Calculations on TiGeSiO$_6$ (P2, #3) (-3% strain along [010], no Poisson relaxation) with DFT (r2SCAN) yield a σ (uniaxial, tension positive) of -4.377 GPa.
With SevenNet-l3i5 (machine-learned potential), we obtain for Mg$_3$Hg$_3$S$_4$Se$_2$ (Cm, #8) (remark: without LO-TO splitting) a highest optical phonon frequency at Γ of 347 cm⁻¹.
Calculations on PtAuCu$_2$Zn$_4$ (Pmmm, #47) with WC (remark: doubtful: it includes the strain energy of another functional's geometry) yield an E$_f$ of -0.23 eV per atom.
With DFT (r2SCAN), we obtain for HfSn$_3$O$_8$ (I-42m, #121) (under 7.5 GPa) a relative volume change of -3.768 %.
Calculations on CaPbHf$_2$O$_6$ (Amm2, #38) with DFT-PBEsol yield a calculated direct band gap of 3.287 eV.
Calculations on Fe$_3$Al (Fm-3m, #225) with DFT-PBE yield a volume per atom of 11.8 Å3/atom.
Calculations on PtRu$_5$ (P-3m1, #164) with DFT-PBEsol yield a near-Fermi-level density of states (DOS, window half-width ≈ 0.2 eV) of 1.026 states/eV per atom.
Calculations on a sheet of Hf3ZrSe8 (+1.5% uniaxial strain along a shortest lattice vector) with DFT (r2SCAN) yield a harmonic average of the effective mass of holes over crystal directions of 0.200 mₑ.
With MACE-MPA-0 (machine-learned potential), we obtain for GeSiO$_4$ (Cc, #9) ((001) in-plane biaxial strain of +1.6%) a volume per atom of 16.9 Å3/atom.
Calculations on Ta$_2$NbCN$_2$ (Imm2, #44) with PET-OMat-S (machine-learned potential) yield a volume per atom of 11.8 Å3/atom.
Calculations on a 2D slab of MoSSe with DFT-PBEsol yield an ionisation energy of 5.61 eV.
Calculations on Zr4Si3Ge (P2/m) with DFT-PBE yield a volume per atom of 18.6 Å3/atom.
Calculations on In$_2$Ga$_3$TiSb$_6$ (Pmm2, #25) with DFT-PBEsol yield an E$_f$ of 0.00 eV per atom.
Calculations on La$_2$SSe$_2$ (P-6m2, #187) with DFT-PBE yield a Debye temperature from elastic constants of 158.3 K.
With HSE06@PBE, we obtain for trigonal Se (P3$_2$21, #154) (under 1.5 GPa) a calculated band gap of 0.82 eV. Experimentally, Se (gray, helical chains, P3121) at ambient pressure has a band gap of 1.84 eV.
Calculations on InAlN$_2$ (Cm, #8) with DFT-PBE yield a harmonic average of the effective mass of holes over crystal directions of 0.500 mₑ.
With DFT-PBE, we obtain for ThCr2Si2-type KNi$_2$Se$_2$ (I4/mmm, #139) (under 1.5 GPa) a relative volume change of -3.598 %.
With r²SCAN+rVV10, we obtain for Fe$_3$Se$_4$ (C2/m, #12) (spin-polarized, FM) (remark: doubtful: it includes the strain energy of another functional's geometry) an E$_f$ of -0.19 eV per atom. Experimentally, Fe3Se4 (C2/m) has a formation enthalpy of -212.2 kJ/mol.
Calculations on Ba$_3$Sn$_2$TiO$_9$ (P4/mmm, #123) with MACE-MPA-0 (machine-learned potential) yield a volume per atom of 14.1 Å3/atom.
With PW91, we obtain for WMoSi$_4$ (C2/m, #12) a near-Fermi-level density of states (DOS, window half-width ≈ 0.2 eV) of 0.084 states/eV per atom.
Calculations on InGaO$_3$ (R3c, #161) with HSE06@PBE yield a calculated band gap of 3.34 eV. When InGaO3 (β-Ga2O3 type, C2/m) is measured, the band gap is 3.3 eV (approximate).
With PET-OMAD-S (machine-learned potential), we obtain for LiCu$_4$PAs$_2$ (P4/mmm, #123) (under 16 GPa) a volume per atom of 15.0 Å3/atom.
Calculations on CaH$_{12}$O$_6$I$_2$ (P321, #150) (keeping the CaH$_{12}$O$_6$Br$_2$ lattice) with DFT-PBEsol yield an electron effective mass of 0.36 mₑ.
With hybrid DFT (HSE06), we obtain for CrPtS$_4$ (P2/m, #10) ((100) biaxial strain, ε$_∥$ = +3%, ε$_⊥$ = 0) a maximum site-projected spin moment of 2.857 μ_B.
With PET-OMat-S (machine-learned potential), we obtain for TiOF (R-3m, #166) ((0001) in-plane biaxial strain of -0.5%) an E(ε) − E(0) of 0.158 meV/atom and an average in-plane stress (tensile positive) of -0.367 GPa.
Calculations on NbMoN$_2$ (P-6m2, #187) with revTPSS yield a near-Fermi-level density of states (DOS, window half-width ≈ 0.2 eV) of 0.416 states/eV per atom.
With DFT-PBEsol, we obtain for V$_4$TaC$_5$ (I4/mmm, #139) a crystallographic density D$_x$ of 7.962 g/cc, a mean NN distance of 2.041 Å, a unit cell dimension a of 2.979 Å, a cell parameter along the c axis of 20.91 Å and a mean distance d$_{avg}$ of the 6 nearest atoms from the V site of 2.094 Å.
Calculations on Ba$_3$Si (P6$_3$/mcm, #193) with PET-OMat-S (machine-learned potential) (remark: doubtful: it includes the strain energy of another functional's geometry) yield an E$_f$ of -0.11 eV per atom.
Calculations on Li$_6$Fe$_5$NiO$_{12}$ (C2/m, #12) with PBE+U yield a maximum site-projected spin moment of 4.280 μ_B.
With WC, we obtain for ZnPbPAs (R3m, #160) (remark: doubtful: it includes the strain energy of another functional's geometry) an E$_f$ of 0.06 eV per atom.
Calculations on Al$_4$PSb$_3$ (P-4m2, #115) (+3% shear deformation between [001] and [110]) with GW (G₀W₀@PBE) yield a calculated band gap of 1.30 eV.
Calculations on SiGe (R3) with PET-OMat-S (machine-learned potential) yield a compression modulus of 72 GPa.